Simulation summary

Formula	Symmetry	Case	Functional	Remark	Maximum zone-center phonon frequency (no LO-TO splitting) [cm-1]
MgCdTe2	P4/mmm	-	HSEsol	without LO-TO splitting	151
Al7 Zn2	#162	-	DFT-PBEsol	without LO-TO splitting	297
ordered GaP₀.₂₅As₀.₇₅	#38	-	DFT-PBEsol	without LO-TO splitting	340
half-Heusler lithium zinc arsenide	-	-	DFT-PBEsol	without LO-TO splitting	333
As1 Br2 Ca1 Cl1 Pb2	#123	-	DFT-HSE06	without LO-TO splitting	154
Al2 Gd1 Pt5	#139	-	DFT-PBEsol	without LO-TO splitting	351
Ag8 F6 S1	#148	-	SG4	without LO-TO splitting	367
Al1 F6 Sb1	#148	with the lattice vectors of IrAlF₆	DFT-r2SCAN	without LO-TO splitting	614